Computed values

formula & space group & case & method & remark & result \\
\hline
Sb2 Se1 & P4/nmm & - & HSE12+SOC & - & calculated band gap 0.00 eV \\
In1 O1 Sn3 & Pm3̄m & - & GAM & - & formation energy -0.25 eV/atom \\
Ga1 In3 N1 Sb3 & R3m & - & r2SCAN+D4 & - & calculated band gap 0.00 eV \\
As2 Ga7 P5 & R3m & - & PBE0+SOC & - & volume 21.0 Å³/atom \\
C1 Ge2 Pt3 Ti3 & I4̄m2 & - & DFT (PBEsol) & - & elastic constant C13 162.0 GPa; elastic constant C33 198.4 GPa; elastic constant C44 50.26 GPa; Poisson's ratio (Hill average) 0.396; longitudinal speed of sound in a polycrystal 4.717 km/s; transverse speed of sound in a polycrystal 1.958 km/s \\
Au1 Ti1 Zr1 & Imma & - & vdW-DF2 & - & density of states within about 0.2 eV of the Fermi level 1.396 states/eV per atom \\
Al1 Ga1 Lu2 O12 W2 & P3̄ & - & DFT (r2SCAN) & - & calculated band gap 3.83 eV \\
Al1 N3 Sc1 Y1 & P3m1 & [11̄00] axis strained uniaxially by +1.6% & DFT (r2SCAN) & - & energy relative to the unstrained cell 2.239 meV/atom; uniaxial stress, positive in tension 3.987 GPa \\
Ge2 Mo1 Nb1 & Imm2 & - & PET-OMat-S (machine-learned potential) & - & bulk modulus 150 GPa \\
Cd1 Hg1 Se7 Zn5 & R3m & - & hybrid DFT (HSE06) & - & calculated smallest direct gap 1.252 eV; hole mass (harmonic mean over directions) 0.374 m_e \\
N1 Nb3 Pt1 & Pmmm & - & MACE-MPA-0 (machine-learned potential) & - & volume 14.9 Å³/atom \\
Rb2NaKH4 & Cmmm & - & rev-vdW-DF2 & doubtful & hole mass (harmonic mean over directions) 1.277 m_e \\